DFT results

Calculations on the gas-phase reaction Ru(CH2CHCH2)2(cod) → Ru(cod) + CH2CHCH2CH2CHCH2 (cod: 1,5-cyclooctadiene) with PBE0-D3(BJ) (remark: not checked against measurements) yield a reaction enthalpy at 298 K of 265.4 kJ/mol and a reaction entropy at 298 K and 1 bar of 235 J/(mol K).
With r2SCAN-D4//PBE0-D3(BJ), we obtain for the gas-phase reaction Zn(iPr)Cl → ZnHCl + propene (remark: not checked against measurements) a reaction enthalpy at 298 K of 91.0 kJ/mol.
With CCSD(T)//PBE0-D3(BJ), we obtain for the gas-phase reaction Zr(tBu)(OMe)3 → ZrH(OMe)3 + Me2C=CH2 (remark: not checked against measurements) a reaction enthalpy at 298 K of 94.3 kJ/mol.
Calculations on the gas-phase reaction SnMe4 + H2S → SnMe3(SH) + CH4 with CCSD(T)//PBE0-D3(BJ) (remark: not checked against measurements) yield a reaction enthalpy at 298 K of -87.3 kJ/mol.
With r2SCAN-D4//ωB97X-D3(BJ), we obtain for the gas-phase proton-transfer reaction WO2Cl2 + HI → WO2ClI + HCl (remark: the same calculation in ωB97M-V missed its lab check on transition metals' reaction enthalpies) a reaction enthalpy at 298 K of 6.0 kJ/mol.
With r2SCAN+rVV10//PBE0-D3(BJ), we obtain for the gas-phase reaction Al(CH3CH(CH2)CH3)2(MeCp) → Al(CH3CH(CH2)CH3)(MeCp) + CH3CH(CH2)CH3 (remark: not checked against measurements) a reaction enthalpy at 298 K of 278.9 kJ/mol.
Calculations on the gas-phase reaction MoH2Cp2 + Si(NH2)3 → MoHCp2 + SiH(NH2)3 (second reactant: a molecular model of a K centre, which is a threefold Si with an unpaired electron; surface modeled: silicon nitride) with PBE0-D3(BJ)//ωB97X-D3(BJ) (remark: not checked against measurements) yield a reaction enthalpy at 298 K of -107.5 kJ/mol.
With CCSD(T)//ωB97X-D3(BJ), we obtain for the gas-phase proton-transfer reaction NbBr5 + HI → NbBr4I + HBr (remark: the same calculation in ωB97M-V missed its lab check on transition metals' reaction enthalpies) a reaction enthalpy at 298 K of 2.3 kJ/mol.